Calculated properties

With optB86b-vdW, we obtain for triclinic ordered Mg0.5Zn0.25Cd0.25Cl2 (space group P-1) (remark: doubtful: it includes the strain energy of another functional's geometry) an energy of mixing from MgCdCl4 and MgZnCl4 in the C2/m structure of 4.440 meV/atom.